Simulation summary

compound, space group, system, method, remark, result
CoSi2, Fm-3m, "(111) cleavage with Ru replacing Co atoms at the fracture plane, fluorite-type structure, 2.05 Ru per nm² (1 per 4 primitive surface cells), charge-neutral cell, cleaved between atomic planes 1.53 Å apart, Si-terminated on both sides", RPBE on rescaled r2SCAN geometries, not checked against measurements, "segregation energy per Ru atom from the bulk to the relaxed fracture surface (negative for an embrittler) -0.37 eV; relaxed (W_sep − W_sep,pure)/W_sep,pure -4.5 %; relaxed W_sep (total for the two surfaces) 2.51 J m-2"
amorphous In-Zn oxide (In:Zn = 2:1), -, "O atom (bonded to 2 In and 2 Zn; 3.08 Å from the defect) at an O vacancy holding one H (charge -1; as H on metal; the missing O was bonded to 3 In and 1 Zn; nearest metals In at 1.8 Å, In at 2.3 Å, Zn at 2.7 Å, In at 3.7 Å and In at 3.8 Å)", r2SCAN, "such values missed their lab check; a learned potential made the glass; it may ionize in a larger cell; metals trap two of the electrons, and in HSE06 such forms are almost never as stable as charge +1", ¹⁷O quadrupole coupling C_Q (eQV_zz/h) 3.67 MHz; asymmetry parameter η of the electric field gradient tensor 0.32
HfSiO4, I41/amd, "nearest-neighbor V_{O}–Al_{Si} pair, most stable configuration of each charge state", r2SCAN, not checked against measurements, relaxation volume ΔV_rel of the 0 charge state 1.4 Å^3
monoclinic HfO2(001) between Ti3AlC(001) electrodes, -, "O atom (bonded to 1 Al at 2.01 Å, 1 Ti at 2.03 Å and 2 Hf at 2.09 to 2.12 Å; 2.4 Å from the defect's centre; 1.5 Å into the monoclinic HfO2(001) from the electrode's outer plane) at interstitial H (1.8 Å into the monoclinic HfO2(001) from the electrode's outer plane) in a stack", LAK ΔSCF on r2SCAN geometries, atoms' shifts narrowly missed their lab check; one small model of the interface; the stack's own moments are left out; the oxide's binding energies are probably too high, "O 1s BE (vs. EF, calibrated to one measured line) 531.21 eV"
uncovered (111) face of aluminum, -, "band of the symmetric Al-O stretch of O bonded to three Al (mixed with the motion of the slab's own bonds; one mode per cell) at the reacting site after the step MoO2Cl2 → MoOCl2* + O*, cell area 1.1 nm²", rev-vdW-DF2, the product may have lower forms, average length of the stretching bonds 1.841 Å
reaction MoH2Cp2(g) + 4 SiCl4(g) + 4 H2(g) → MoSi2(s) + 2 cyclo[CH(SiCl3)CHCHCHCH](g) + 10 HCl(g), -, -, CCSD(T) with measured sublimation enthalpies and rev-vdW-DF2's formation energy of the solid, -, ΔH(298 K) of reaction 5.28 eV
gaseous AsH2(NiPr2), -, name: (diisopropylamino)arsine, binary-encounter-Bethe (BEB) theory on Hartree-Fock orbitals with an ωB97M-V threshold, not checked against measurements, ionization rate constant Kiz for Maxwellian electrons at Te = 2 eV 7.1e-16 m³/s; ionization rate constant Kiz for Maxwellian electrons at Te = 3 eV 4.9e-15 m³/s; ionization rate constant Kiz for Maxwellian electrons at Te = 5 eV 3e-14 m³/s; ionization rate constant Kiz for Maxwellian electrons at Te = 10 eV 1.6e-13 m³/s
a-GaZnO (Ga:Zn = 5:1), -, "Ga atom (bonded to 5 O at 1.86 to 2.08 Å), quenched sample no. 5, free of defects", r2SCAN with semicore states, such values missed their lab check; a learned potential made the glass, ⁷¹Ga QCC (C_Q) -21.1 MHz
single niobium atom substituted into the iridium lattice 3.8 Å beneath the (100) face, -, -, r2SCAN+rVV10 on rescaled rev-vdW-DF2 geometries, "the same calculation in rev-vdW-DF2 missed its lab check on pure metals; the real surface reconstructs, unlike this one", "substitution energy E_sub (Nb on the Ir site, elemental solid reference states) -1.89 eV"
a-GaZnO (Ga:Zn = 1:1), -, "O atom (bonded to 1 Ga and 2 Zn; 2.79 Å from the defect) at an O vacancy holding one H (charge -1; as H on metal; the missing O was bonded to 2 Ga and 2 Zn; nearest metals Ga at 1.7 Å, Zn at 2.1 Å, Ga at 2.3 Å, Zn at 2.4 Å and Zn at 2.8 Å)", r2SCAN, "not checked against measurements; a learned potential made the glass; it may ionize in a larger cell; metals trap two of the electrons; without the cell's charged background, about 0.2 eV higher per unit of positive charge; with the core hole its sign may differ", initial-state chemical shift of the O 1s binding energy from its mean in the defect-free film -0.37 eV; initial-state O 1s core-level binding energy shift relative to the same atom in the defect-free structure 0.11 eV
InGaZnO4, P2/m, "nearest-neighbor V_{In}–Si_{Ga} pair, cation-ordered model, 6-fold O-coordinated In site, mean neighbour distance 2.19 Å, spin moment 2 μB at charge 0 and 1 μB at charge -1", HISS, one charge is never the lowest (negative U); the same atoms are lower as another defect; such values missed their lab check, "PL FWHM (0 K, electron capture, initial charge 0) 0.53 eV"
InP, F-43m, "In-site Sn in the core of the 90° In-core Shockley partial, Burgers vector 1/6⟨112⟩, line along ⟨110⟩, glide plane (111), core structure: glide set, with the double-period reconstruction, one defect per 16.7 Å of line", r2SCAN, "this method missed its lab check in Si; includes the potential of a charged line, which depends on the cell", "Eb to the dislocation (q = +1, Eb > 0 attractive) 0.83 eV"
monoclinic HfO2, -, "nearest-neighbor H_{i}–Ta_{Hf} pair, overall spin moment 0 μB when the defect charge is +2, 1 μB when it is +1, metastable arrangement when it is +1", DD-r2SCAN, one charge is never the lowest (negative U); the pair isn't bound at some charges, "ΔQ in the one-dimensional configuration coordinate diagram (+2/+1) 1.34 amu^½ Å; max. atomic displacement, +2/+1 0.12 Å"
"amorphous multicomponent oxide with In, Ga and Zn cations in a mole ratio of 1:3:2", -, "O atom (bonded to 1 In and 2 Ga; 2.94 Å from the defect) (the lower in shift of 2 such) at interstitial H (charge -1; as H on metal; nearest metals Ga at 1.8 Å, In at 1.9 Å, Ga at 3.1 Å, Ga at 3.3 Å and Ga at 3.3 Å)", r2SCAN, "not checked against measurements; a learned potential made the glass; usually not the lowest form at this charge; includes a lasting rearrangement of the glass; without the cell's charged background, about 0.2 eV higher per unit of positive charge; with the core hole its sign may differ", initial-state chemical shift of the O 1s binding energy from its mean in the defect-free film 0.09 eV; initial-state O 1s core-level binding energy shift relative to the same atom in the defect-free structure 0.04 eV
Ti5Si3, P63/mcm, "argon interstitial migration, in the direction of most rapid transport, [001]", RPBE + harmonic transition-state theory on rescaled r2SCAN geometries and vibrations, "not checked against measurements; one saddle of the network is mostly a move of host atoms, with an assumed prefactor", base-10 logarithm of the diffusivity D (m²/s) at 100 °C -32.3; base-10 logarithm of the diffusivity D (m²/s) at 400 °C -20.9; base-10 logarithm of the diffusivity D (m²/s) at 800 °C -15.7; activation energy for diffusion from the Arrhenius slope at 400 °C 1.88 eV; log₁₀[D₀/(m² s⁻¹)] at 400 °C -6.8
Ni3Si, Pm-3m, manganese interstitial migration, PBEsol on r2SCAN geometries, not checked against measurements, "migration barrier within the (100) plane 0.67 eV; migration barrier in all three dimensions 1.34 eV; transition-state solution energy of Mn, highest saddle, vs. elemental bulk Mn 4.74 eV; relative energy of the true interstitial configuration, referenced to the most stable configuration with the atom on a host site 0.54 eV; interstitial migration energy Em along a path that never takes a substitutional site 1.02 eV"